Computed values

Within rev-vdW-DF2, SiMe3(NMe2) adsorbed on bare cubic TaN(100), distorted (molecular adsorption, coverage 0.65 nm⁻²) (remark: the thin slab distorts; the surface is metastable, as it has a lower form; at best metastable, as a reacted form is lower in r2SCAN+rVV10) is found to have a shortest bond length between an N atom of the adsorbate and an Ta atom of the surface of 2.48 Å. NH$_{3}$ adsorbate on the clean (110) surface of tantalum (molecular adsorption, coverage 0.81 nm⁻²) was studied in rev-vdW-DF2, where its shortest bond length between an N atom of the adsorbate and an Ta atom of the surface equals 2.31 Å.